Simulation summary

- AlFe$_{3}$Sc$_{2}$ in P6$_{3}$/mmc, No. 194: DFT (r2SCAN) (remark: doubtful) lowest q = 0 optical phonon frequency ν$_{opt}$ (minus sign if imaginary) 115.5 1/cm
- Cs$_{2}$LiNaTe$_{2}$ in P$\bar{4}$m2, No. 115, Te-site I, 1/8 substitution: DFT (PBEsol) substitution energy E$_{sub}$ 0.72 eV
- CoLa$_{4}$Te$_{2}$ in I4/mmm, No. 139: DFT (PBEsol) elastic constant C$_{33}$ 117.4 GPa, elastic constant C$_{44}$ 14.65 GPa, polycrystalline Poisson's ratio ν (Hill average) 0.315, polycrystalline P-wave velocity 3.615 km/s, speed of sound (shear waves, polycrystal) 1.880 km/s, θ$_{D}$ from elastic constants 202.9 K
- HgS$_{3}$Se$_{2}$Zn$_{4}$ in Imm2, No. 44: DFT (r2SCAN) average electron effective mass 0.14 mₑ
- OSY (110) surface in Cmce, No. 64, d$_{slab}$ = 7.7 Å: hybrid DFT (HSE06) computed minimum direct band gap 3.145 eV
- BeAg2SnS4 in I-4, (100) surface, 8.4 Å film: DFT (r2SCAN) EA 3.83 eV
- As$_{2}$CuSb in I$\bar{4}$2d, No. 122, Sb-site Ge, 1/8 substitution: DFT (r2SCAN) mean density of states in a window of roughly ±0.4 eV centred on E$_{F}$ 0.178 states/eV per atom
- C$_{2}$MoV (10$\bar{1}$0) surface in P$\bar{3}$m1, No. 164, d$_{slab}$ = 5.0 Å: DFT (PBEsol) mean density of states in a window of roughly ±0.2 eV centred on E$_{F}$ 0.458 states/eV per atom
- La$_{4}$RuZn$_{2}$ in C2/m, No. 12: DFT (r2SCAN) cell length a 11.65 angstrom, cell length b 5.277 angstrom, c-axis length 7.876 angstrom
- BaHfP$_{2}$ (11$\bar{2}$0) surface in R$\bar{3}$m, No. 166, d$_{slab}$ = 7.8 Å: hybrid DFT (HSE06) valence band maximum below the vacuum level 3.62 eV
- CsK3Ta3BiO12 in R-3m: MACE-MPA-0 (machine-learned potential) bulk modulus 137 GPa
- As$_{7}$Ga$_{8}$P in I$\bar{4}$2m, No. 121, Ga-site Pb (next to 3 As and 1 P), 1/16 substitution: r2SCAN+rVV10 (remark: doubtful) substitution energy E$_{sub}$ 2.05 eV